| compound | space group | system | theory | Bader effective charge of an individual O atom at a distance of 1.4 Å from the defect center [e] | Bader effective charge of an individual O atom at a distance of 1.7 Å from the defect center [e] | Bader effective charge of an individual O atom at a distance of 2.2 Å from the defect center [e] | Bader effective charge of an individual O atom at a distance of 2.7 Å from the defect center [e] | Bader effective charge of an individual O atom at a distance of 2.8 Å from the defect center [e] | Bader effective charge of an individual La atom at a distance of 3.2 Å from the defect center [e] |
|---|---|---|---|---|---|---|---|---|---|
| hexagonal La2O3 | P-3m1 | Ge on La's site next to interstitial H, charge +2 | r²SCAN | -1.35 | -1.35 | -1.40 | -1.34 | -1.38 | 2.11 |